1. VWGeSi₃ in Amm2, no. 38: r²SCAN unit-cell parameter a 4.522 Å, length of lattice vector b 4.537 Å, unit cell dimension c 7.883 Å
2. LaAg₄Al₂ (100) in I4/mmm, no. 139, 3.5 Å film: PBEsol (remark: doubtful) N(E) within ~0.2 eV of EF 0.577 states/eV per atom
3. TaCoAl5 in P4/mmm, neutral Ta-on-Al antisite (12-fold site), 28-atom cell, from the pure elements: PET-OMat-S (machine-learned potential) energy of formation -0.11 eV
4. AgCu₂AuSn₂ (010) in Cmcm, no. 63, 18.9 Å film: r2SCAN+SOC N(E) within ~0.2 eV of EF 0.327 states/eV per atom
5. HfSnPtS2Se4 in Cm: rev-vdW-DF2 (remark: doubtful) conduction-band effective mass 0.56 m0
6. GaAl₃As₄ in I4̄2m, no. 121, Al-site Zn (Zn_{Al}) (site 1 of 2), 1 in 15: BLYP (remark: doubtful: it includes the strain energy of another functional's geometry) substitution energy 1.64 eV
7. D022 TaAl₃ in I4/mmm, no. 139, Ta-site Li (Li_{Ta}), 1 in 9: r2SCAN+D3(BJ)-ATM N(E) within ~0.4 eV of EF 0.188 states/eV per atom
8. Fe₃Pt (100) in I4/mmm, no. 139, 5.5 Å film: r²SCAN N(E) within ~0.2 eV of EF 0.848 states/eV per atom, electron spin polarization in an energy window around EF -62.90 %, maximum local spin moment 3.330 μ_B
9. Cu₂GeTe₃ in Fdd2, no. 43, neutral vacancy on the Cu sublattice (V_{Cu}) (site 2 of 3), 24-atom cell: HSE06 N(E) within ~0.4 eV of EF 0.249 states/eV per atom
10. TiPt₂Ga (101̄0) in P6₃/mmc, no. 194, 7.3 Å film: TASK N(E) within ~0.2 eV of EF 0.535 states/eV per atom
11. Hf2Zr3N4 in P-3m1, (10-10) surface, 8.3 Å film: r²SCAN surface energy per unit area 2.51 J/m²
12. Cd₅S₃Se₂ (100) in Immm, no. 71, 5.8 Å film: LDA (remark: doubtful: it includes the strain energy of another functional's geometry) surface energy per unit area 0.88 J/m²